Cu3FeSe4 (#215) by DFT-HSE06 -> density of states N(E) averaged over approximately EF ± 0.4 eV 0.361 states/eV per atom, near-EF spin polarization 76.53 %, largest local spin magnetic moment μ_spin 3.530 Bohr magnetons
RbZnAs (#194) by DFT-PBEsol -> arithmetic mean of the Voigt and Reuss shear moduli 23.53 GPa, modulus of elasticity (Hill average) 57.37 GPa, elastic constant C11 97.28 GPa, elastic constant C12 28.90 GPa, elastic constant C13 9.19 GPa, elastic constant C33 45.48 GPa
ZrPd2Ga (#194) by DFT-PBEsol -> density of states N(E) averaged over approximately EF ± 0.4 eV 0.557 states/eV per atom
Mg2Zn2SSe3 (#8) by HLE16 -> orientationally averaged effective hole mass (harmonic average) 0.622 m_e
Mg4ZnHgAs4 (P3m1), 1 + 1 superlattice by WC -> strong-absorption onset (α = 10 μm⁻¹) 1.359 eV, power reflection coefficient at 589 nm 44.94 %, RI at 589 nm 4.492, absorption index k at 589 nm 1.573, RI at 193 nm 0.887, absorption index k at 193 nm 2.341
BSe, 2D slab, bilayer, parallel stacking, Se over B by DFT (LDA) -> conduction band minimum below the vacuum level 3.4 eV
NbVFe (#59), superlattice with 2/2 periodicity by DFT-r2SCAN -> formation energy from the elements 0.1 eV/atom
Ga2TeSe, 2D slab, bilayer, one layer rotated by 180°, Se at the hollow site by HSEsol (remark: doubtful) -> valence band maximum below the vacuum level 5.3 eV